Simulation summary

| formula | space group | case | method | remark | result |
|---|---|---|---|---|---|
| gas-phase dissociative ionization e⁻ + SnMeBr3 → SnBr3⁺ + CH3 + 2 e⁻ | - | - | B2GP-PLYP-D3(BJ)//ωB97X-D3(BJ) | not checked against measurements | thermochemical reaction threshold ΔE(0 K) 10.94 eV |
| a-HfO₂ (6.7 OH/nm²) | - | bis(ethylcyclopentadienyl)ruthenium adsorbed on a full inhibitor layer of butylphosphonic acid (bound by BuPO3H2 + OH* → PC4H10O3* + H2O; 3.3 per nm²), A = 1.19 nm² per cell | transition-state theory on optB88-vdW//r²SCAN+rVV10 | not checked against measurements; one patch of a glass that a learned potential made; with estimated vibrations | Arrhenius desorption activation energy of the intact molecule at 250 °C 0.95 eV; log10(k_des/s⁻¹) for molecular desorption at 150 °C 6.9; log10(k_des/s⁻¹) for molecular desorption at 250 °C 9.1; log10(k_des/s⁻¹) for molecular desorption at 350 °C 10.6 |
| gaseous WCl2Br⁺ | - | triplet, cation of: bromodichlorotungsten | B2GP-PLYP-D3(BJ)//ωB97X-D3(BJ) | the singlet is spin-contaminated, so the true gap may differ much; a ground state's spin is unsure | ΔE_elec(singlet − triplet) 0.07 eV |
| decomposition of surface-bound H₂O to surface-bound OH and H on Mo(110) with 10.7 coadsorbed F atoms per nm² | - | in-plane cell area 1.12 nm² | harmonic transition-state theory on rev-vdW-DF2 | this method missed its lab check on clean surfaces' barriers; the layer has a lower arrangement that the search missed; the barrier may be too high, as the path starts above the reactants' lowest state; any barrier to entering the layer is left out | log10 of the reactive sticking coefficient at 300 °C, neglecting site blocking by the layer -1.8 |
| Cl substituting for Co at the coincidence interface of Si-terminated CoSi2(111) with Ru(0001) | - | interfacial solute density of one atom per 0.86 nm², 7:13 surface cells in coincidence at 5.2°, ruthenium layer strained by 2% and 2% | r²SCAN | not checked against measurements; an idealized interface, with no sites tried inside the Ru | energy of the solute at its most stable segregation site minus that on a substitutional site in bulk CoSi₂ -1.00 eV |
| SiH2(NEt2)2 adsorbed on amorphous Al2O3 with 7.2 OH per nm² | - | adsorbed as the whole molecule, 0.45 per square nanometre | r²SCAN+rVV10 | one small patch, and a learned potential made the glass; the surface is metastable, as it has a lower form | shortest bond from adsorbate N to surface Al 2.10 angstrom; largest Si-N bond length change upon adsorption 0.112 angstrom; largest C-N bond length change upon adsorption 0.056 angstrom; largest Si-H bond length change upon adsorption -0.023 angstrom |
| reduced-density amorphous InGaZnO₄ (ρ = 5.24 g cm⁻³) | - | O atom (bonded to 1 In, 1 Ga and 1 Zn; 3.96 Å from the defect) at an O vacancy holding one H (charge +1; as H on metal; the missing O was bonded to 1 In, 1 Ga and 1 Zn; nearest metals Zn at 1.8 Å, In at 2.0 Å, Ga at 2.8 Å, Zn at 3.0 Å and Zn at 3.3 Å) | HSE06 on r²SCAN geometries | such values missed their lab check; a learned potential made the glass; the structure isn't a minimum in HSE06 | ¹⁷O quadrupole coupling constant (C_Q) 4.01 MHz |
| Ni2Al3 | P-3m1 | Ru on Al's site, the 1a Al site | PBEsol + defect scattering theory | not checked against measurements; it's magnetic in only some functionals | Tr(Δρ_0)/(3c) (c → 0) 55.4 μΩ cm per at.% |
| tantalum impurity at the (101̄3)[12̄10] symmetric tilt boundary in hexagonal close-packed ruthenium | - | Ru substitutional site, 3.6 Å off the boundary plane, 1 solute/0.67 nm² | r²SCAN | this method missed its lab check | ΔE_seg (bulk Ru substitutional reference, negative = exothermic segregation) -0.02 eV |
| an O vacancy in amorphous In-Ga-Zn oxide (In:Ga:Zn = 2:1:1) | - | 171-atom sample no. 6, Fermi level at the conduction band minimum, against ½O2 | r²SCAN | a learned potential made the glass; not checked against measurements | formation energy of the energetically most favourable site, charge +2 1.69 eV; formation energy of the energetically most favourable site, charge 0 2.71 eV |
| free-standing (101) slab of polar orthorhombic (Pca21) ZrO₂ with 6 cation layers | - | bare slab, polar direction along c | HSE06 on r²SCAN+rVV10 geometries | not checked against measurements; includes the effect of the field from its faces' net charge; it may have no barrier to the lower form; only metastable | surface excess energy per unit area relative to the parent crystal, averaged over both sides 1.688 J/m²; energy measured from that of the bulk P21/c monoclinic structure 713.8 meV per cation |
| otherwise H-terminated Si(001)-2×1 | - | band of the antisymmetric Si-H stretch of SiH3 bonded to Ge (2 modes per cell) at the reacting site after the step SiH4(g) → SiH3* + H* (at the two atoms of one dimer (bare Ge and bare Ge)), in-plane cell area of 2.4 nm² | GGA-PBEsol | not checked against measurements; the product may have lower forms | infrared intensity per cell for polarization perpendicular to the surface 8.4 km/mol |
| amorphous SiO2 with 4.1 OH per nm² | - | C atom (in a molecule with no bond to the surface; bonded to 3 H and N; one of 4 alike) of intact adsorbed Zr(NEtMe)4, coverage 0.69 per nm² | PBEsol ΔSCF on r²SCAN+rVV10 geometries | not checked against measurements; one small patch, and a learned potential made the glass; the surface is metastable, as it has a lower form; at best metastable, as a reacted form is lower | ΔE_B(C 1s) relative to C bound to 3 H and N in TEMAZr vapor 0.10 eV |
| reaction WOBr₂(g) + e⁻ → WOBr(g) + Br⁻(g) | - | - | B2GP-PLYP-D3(BJ)//ωB97X-D3(BJ) | not checked against measurements; a ground state's spin is unsure | thermochemical reaction threshold ΔE(0 K) 0.93 eV |
| Cl at the Σ9 (221)[1-10] symmetric tilt grain boundary in fcc Cu | - | substituting for Cu 0.5 Å from the boundary plane, one solute atom per 0.77 nm² | r²SCAN | this method missed its lab check | ΔE_seg (bulk Cu substitutional reference, negative = exothermic segregation) -0.78 eV |
| gas-phase dissociative electron attachment e⁻ + Hf(NMe2)3 → Hf(NMe2)2⁻ + NMe2 | - | - | PBE0-D3(BJ)//ωB97X-D3(BJ) | not checked against measurements | thermochemical reaction threshold ΔE(0 K) 3.66 eV |